When the band of the O-H stretch of OH bonded to Hf (3 modes per cell) at the reacting site before the step O-H* + O-Hf(OH)3* → (O)2Hf(OH)2* + H2O (earlier: HfCl4 binds at O-H and loses Cl as HCl, then H2O replaces the grafted group's Cl with OH, releasing HCl (three times)) on hydroxylated α-Al$_2$O$_3$(0001) slab bearing 15.3 bridging OH per square nanometer of surface (cell area 1.4 nm²) is calculated with DFT (PBEsol), the mean bond length ⟨r⟩ of the stretching bonds is 0.969 Å.
When the band of the Si-O stretch of OH bonded to Si (the higher in wavenumber of 2 such; one mode per cell) at the reacting site before the step O-H* + O-HfCl3* → (O)2HfCl2* + HCl (earlier: HfCl4 binds at O-H and loses Cl as HCl) on amorphous SiO2 with 4.1 OH per nm² (1.5 nm² cell) is calculated with DFT (PBEsol) (remark: one small patch, and a learned potential made the glass), the mean bond length ⟨r⟩ of the stretching bonds is 1.598 Å.
We ran rev-vdW-DF2 on the band of the N-C stretch of CH3 bonded to N (mixed with the C-C stretch of CH3 bonded to C; the 3rd highest in wavenumber of 3 such; 2 modes per cell) at the reacting site after the step N-H* + Hf(NEtMe)4 → N-Hf(NEtMe)3* + HNEtMe on β-Si3N4(0001) with 6.0 NH2 and 6.0 NH per nm² (1.5 nm² cell) (remark: the product may have lower forms) and found that its mean bond length ⟨r⟩ of the stretching bonds is 1.462 Å.
We ran DFT (PBEsol) on the band of the O-H stretch of weakly hydrogen-bonded OH bonded to two Hf (one mode per cell) at the reacting site before the step O-H* + O-MoO2Cl* → (O)2MoO2* + HCl (earlier: MoO2Cl2 binds at O-H and loses Cl as HCl) on hydroxylated monoclinic HfO2(001), with 7.6 bridging OH per nm² (1.1 nm² cell) and found that its mean bond length ⟨r⟩ of the stretching bonds is 0.979 Å.
When the band of the Pt-C stretch of CH bonded to two C and Pt (mixed with the skeletal bend at CH bonded to two C and Pt; one mode per cell) at the reacting site after the step Pt(MeCp)Me3 → C9H15Pt* + H* (Pt(MeCp)Me3 dissociates at a C-H bond of the ring's methyl) on Ru(0001), with a quarter layer of O in hcp hollows (2×2) (1.0 nm² cell) is calculated with DFT (PBEsol) (remark: the product may have lower forms), the mean bond length ⟨r⟩ of the stretching bonds is 2.299 Å.
We ran r2SCAN+rVV10 on the band of the symmetric Si-Cl stretch of Cl bonded to Si (the 2nd highest in wavenumber of 3 such; one mode per cell) at the reacting site before the step O-H* + O-Si(SiCl3)Cl2* → (O)2Si(SiCl3)Cl* + HCl (earlier: Si2Cl6 binds at O-H and loses Cl as HCl; SiCl3 = trichlorosilyl) on a-InGaZnO$_4$ surface at a coverage of 6.9 OH/nm² (cell area 1.2 nm²) (remark: one small patch, and a learned potential made the glass) and found that its mean bond length ⟨r⟩ of the stretching bonds is 2.056 Å and its Cartesian interatomic force constant along the bond is 13.9 eV/Å².
When the band of the Si-H stretch of SiH bonded to three Si (one mode per cell) at the reacting site after the step Ge2H6(g) → Ge2H5* + H* (at the two atoms of one dimer (bare Si and bare Si)) on Si(001)-(2×1) slab with the remaining surface sites passivated by hydrogen (cell area 2.4 nm²) is calculated with r2SCAN+rVV10 (remark: the product may have lower forms), the mean bond length ⟨r⟩ of the stretching bonds is 1.493 Å and the Cartesian interatomic force constant along the bond is 16.1 eV/Å².